Computed values

Hf [P63/mmc], La at a substitutional site (LaHf) by r2SCAN => magnetic moment of La 0 μB, relaxation volume 9.7 Å³, shortest La-Hf distance 3.21 Å
Ta2AlC [P63/mmc], La diffusion via vacancies, substitutional on the Al site, paired with V_Al by r2SCAN => magnetic moment of La (at the transition state) 0 μB, relaxation volume (at the transition state) 14.3 Å³, shortest La-Ta distance (at the transition state) 2.75 Å, shortest La-Al distance (at the transition state) 3.06 Å